1. ZrGeTe3 (space group Pnma): r2SCAN+rVV10 ΔE_f -0.6 eV per atom
2. Ba5PbS6 (space group C2/m): r2SCAN+rVV10 band-gap shift per unit pressure -67.3 meV/GPa, computed bandgap volume deformation potential α_V 3.26 eV, computed direct band gap deformation potential ∂E_g,dir/∂ln V 2.92 eV, bulk modulus 48.4 GPa
3. AgNaRbP (space group P2_1/m): HSE06 computed bandgap energy 1.5 eV
4. Pt3BaGeSb (space group Cmcm): r2SCAN ΔE_f -0.7 eV per atom